Simulation summary

r2SCAN molecular dynamics run on initially clean Al(100) with 25.1 F atoms added per nm², recoil ejection of F from the surface, one trajectory with 9.64 eV imparted along the outward normal to the topmost atom, F, held to the surface by 2 F-Al bonds, 1.27 nm² surface cell at 0 K (remark: the fragment may still share charge with the slab where its flight was stopped) finished: local moment μ_F (within atomic spheres, t = 5.58 fs) = 0.00 μB, local moment μ_F (within atomic spheres, t = 11.89 fs) = 0.00 μB, local moment μ_F (within atomic spheres, t = 18.01 fs) = 0.00 μB, local moment μ_F (within atomic spheres, t = 26.65 fs) = 0.00 μB, local moment μ_F (within atomic spheres, t = 36.89 fs) = 0.00 μB
r2SCAN molecular dynamics run on (0001)-oriented fluorinated α-Al2O3 with a bridging-F coverage of 15.3 nm⁻², recoil ejection of F from the surface, cell 1.37 nm², 0 K, highest F in the slab (2 F-Al bonds to the surface) recoiling with 13.18 eV at 50° from the outward normal, azimuth random and open, single trajectory finished: local moment μ_F (within atomic spheres, t = 67.16 fs) = 0.39 μB
r2SCAN molecular dynamics run on initially clean Mo(100) with 7.6 F atoms added per nm², recoil ejection of F from the surface, 6.058 eV primary knock-on atom F, 0.01 Å deeper than the outermost atom, 2 F–Mo bonds to the slab, directed along the normal toward vacuum, 0.79 nm² cell, 0 K, one simulation (remark: the fragment may still share charge with the slab where its flight was stopped) finished: local moment μ_F (within atomic spheres, t = 7.08 fs) = 0.00 μB, local moment μ_F (within atomic spheres, t = 15.23 fs) = 0.00 μB, local moment μ_F (within atomic spheres, t = 23.38 fs) = 0.00 μB, local moment μ_F (within atomic spheres, t = 35.24 fs) = 0.00 μB
r2SCAN molecular dynamics run on Si(110), with one H on each top Si atom, then modified (H replaced by F: 2.4 per nm²), recoil ejection of F from the surface, kick along the outward normal to the F atom, which has 1 F-Si bond to the surface and is outermost, 1.25 nm² cell at 0 K, one trajectory after a recoil of 7.028 eV finished: local moment μ_F (within atomic spheres, t = 6.6 fs) = 0.00 μB, local moment μ_F (within atomic spheres, t = 14.26 fs) = 0.00 μB, local moment μ_F (within atomic spheres, t = 23.14 fs) = 0.00 μB, local moment μ_F (within atomic spheres, t = 33.64 fs) = 0.38 μB, local moment μ_F (within atomic spheres, t = 47.14 fs) = 0.48 μB, local moment μ_F (within atomic spheres, t = 62.14 fs) = 0.53 μB